First-principles data

| crystal | symmetry | case | theory | cleavage energy [J/m²] |
|---|---|---|---|---|
| SnCuO2 | P4mm | two-dimensional crystal, 2-layer-thick film | rev-vdW-DF2 | 0.27 |
| rhombohedral WS2 | - | two-dimensional crystal, 1L | optB88-vdW | 0.43 |
| BiSbTe3 | R3m | two-dimensional crystal, 3-layer-thick film | MACE-MPA-0+D3(BJ) (machine-learned potential) | 0.50 |
| ordered InCl0.5Br0.5 | Amm2 | two-dimensional crystal, 2-layer-thick film | rev-vdW-DF2 | 0.31 |